Simulation summary

Crystal	Theory	Remark	Static dielectric constant
amorphous Si53Mg39La8 oxynitride with 15% N	DFT (r2SCAN)	a learned potential made the glass	9.02
amorphous 32.3In$_2$O$_3$·25.2Ga$_2$O$_3$·42.5ZnO	DFT (r2SCAN)	a learned potential made the glass	13.3
amorphous 75.8SiO$_2$·17.4B$_2$O$_3$·6.8Li$_2$O	DFT (r2SCAN)	a learned potential made the glass	4.15
amorphous 38.6ZnO·35.1GeO$_2$·17In$_2$O$_3$·9.4HfO$_2$	DFT (r2SCAN)	a learned potential made the glass	13.0